N on O's site next to Si on Hf's site in monoclinic HfO2 [P21/c] (charge 0, spin 1/2, on the O site with 4 Hf at a mean 2.20 Å, about C1 symmetry, nucleus: O with 1 Si at 1.65 Å and 2 Hf at 2.07 to 2.16 Å, 2.65 Å from the atom with the most spin) was studied in DD-PBE0 on HSE06 geometries (remark: this charge is never the stable one), where its isotropic ¹⁷O hyperfine coupling a equals -5.68 MHz, its axial ¹⁷O hyperfine coupling b (A∥ = a + 2b) equals -3.32 MHz, its quadrupole coupling eQVzz/h of ¹⁷O equals -2.59 MHz and its net spin on the atom (in its Voronoi cell) equals 0.018 electrons.

Within HSE06, the C_O–H_i pair in hafnium zirconate [Pc, monoclinic] (polar orthorhombic phase, Hf and Zr in alternate (001) planes, charge 0, spin 1/2, on the O site with 2 Hf and 1 Zr at a mean 2.11 Å, about C1 symmetry, nucleus: O with 2 Hf at 2.05 to 2.16 Å and 1 Zr at 2.15 Å, 2.83 Å from the atom with the most spin) (remark: this charge is never the stable one) is found to have an isotropic ¹⁷O hyperfine coupling a of -5.28 MHz, an axial ¹⁷O hyperfine coupling b (A∥ = a + 2b) of -3.20 MHz, a quadrupole coupling eQVzz/h of ¹⁷O of 1.68 MHz, a field-gradient asymmetry η of 0.32, a net spin on the atom (in its Voronoi cell) of 0.021 electrons and a net s spin on the atom (in its PAW sphere) of 0.001 electrons.

The Cu_Zn–F_O pair in B4 zinc monoxide (charge +1, spin 1/2, about Cs symmetry, nucleus: O with 4 Zn at 1.97 to 1.98 Å, 5.05 Å from the atom with the most spin) was studied in PBEsol on HSE06 geometries, where its isotropic ¹⁷O hyperfine coupling a equals -2.03 MHz, its axial ¹⁷O hyperfine coupling b (A∥ = a + 2b) equals -1.72 MHz, its quadrupole coupling eQVzz/h of ¹⁷O equals -0.53 MHz and its net spin on the atom (in its Voronoi cell) equals 0.010 electrons.

The As_Si–F_O pair in α-quartz silicon(IV) oxide [P3221, trigonal] (charge -1, spin 1/2, about C1 symmetry, nucleus: O with 1 Si at 1.60 Å and 1 As at 1.83 Å, 1.83 Å from the atom with the most spin) was studied in HSE06 (remark: this charge is never the stable one), where its isotropic ¹⁷O hyperfine coupling a equals -3.34 MHz, its axial ¹⁷O hyperfine coupling b (A∥ = a + 2b) equals -7.06 MHz, its quadrupole coupling eQVzz/h of ¹⁷O equals -6.56 MHz, its field-gradient asymmetry η equals 0.56, its net spin on the atom (in its Voronoi cell) equals 0.045 electrons and its net s spin on the atom (in its PAW sphere) equals 0.001 electrons.

Interstitial H next to interstitial H in alpha-Al2O3 [R-3c] (charge +1, spin 1/2, about C1 symmetry, nucleus: O with 4 Al at 1.86 to 2.00 Å and 2 H at 1.99 to 2.12 Å, 2.12 Å from the atom with the most spin) was studied in DD-PBE0 on HSE06 geometries (remark: this charge is never the stable one), where its isotropic ¹⁷O hyperfine coupling a equals -29.1 MHz, its axial ¹⁷O hyperfine coupling b (A∥ = a + 2b) equals -9.29 MHz, its quadrupole coupling eQVzz/h of ¹⁷O equals 2.12 MHz and its net spin on the atom (in its Voronoi cell) equals 0.050 electrons.

Ga on Zn's site next to a vacancy of Zn in InGaZnO4 [P2/m] (Ga and Zn ordered in rows, charge 0, spin 1/2, about Cs symmetry, nucleus: O with 3 In at 2.22 Å, with the most spin) was studied in r²SCAN on HSE06 geometries (remark: this charge is never the stable one; in a test radical the isotropic part was over 25% off the all-electron value), where its isotropic ¹⁷O hyperfine coupling a equals -84.4 MHz and its axial ¹⁷O hyperfine coupling b (A∥ = a + 2b) equals -104 MHz.

Within HSE06, an O_i center in monoclinic zirconium(IV) oxide (charge -1, spin 1/2, about C1 symmetry, nucleus: O with 1 O at 2.04 Å and 3 Zr at 2.10 to 2.21 Å, 2.04 Å from the atom with the most spin) (remark: this charge is never the stable one) is found to have an isotropic ¹⁷O hyperfine coupling a of -53.5 MHz, an axial ¹⁷O hyperfine coupling b (A∥ = a + 2b) of -64.7 MHz, a quadrupole coupling eQVzz/h of ¹⁷O of -4.13 MHz, a field-gradient asymmetry η of 0.36, a net spin on the atom (in its Voronoi cell) of 0.384 electrons and a net s spin on the atom (in its PAW sphere) of 0.009 electrons.

A P_O center in monoclinic gallium sesquioxide (charge +2, spin 1/2, on the O site with 3 Ga at a mean 1.91 Å, about C1 symmetry, nucleus: O with 3 Ga at 1.85 to 1.95 Å, 2.76 Å from the atom with the most spin) was studied in PBEsol on HSE06 geometries (remark: this charge is never the stable one), where its isotropic ¹⁷O hyperfine coupling a equals -16.3 MHz, its axial ¹⁷O hyperfine coupling b (A∥ = a + 2b) equals -7.46 MHz, its quadrupole coupling eQVzz/h of ¹⁷O equals 4.56 MHz and its net spin on the atom (in its Voronoi cell) equals 0.051 electrons.